Calculated properties

Task: estimate the HISS result for intermetallic Y2Co2Zn (P4/mbm, tetragonal) (remark: doubtful: it relaxed to a cell whose proportions differ from the given one's by over 8%).
Answer: DOS near EF (about ±0.4 eV) 0.454 states/eV per atom

Q: What does r2SCAN give for neutral V_Au (site 1 of 2) in intermetallic MgAu6Ag (P-6m2, hexagonal) (supercell size: 24 atoms)?
A: The DOS near EF (about ±0.4 eV) is 0.257 states/eV per atom.

Task: estimate the MS-B86bl result for Bi3 S6 Si1 (Cmc21, orthorhombic).
Answer: DOS near EF (about ±0.4 eV) 0.353 states/eV per atom

Q: What does r2SCAN give for a neutral O interstitial in Pt3Ni5GeSi3 (Pm) (24-atom cell)?
A: The DOS near EF (about ±0.4 eV) is 0.288 states/eV per atom.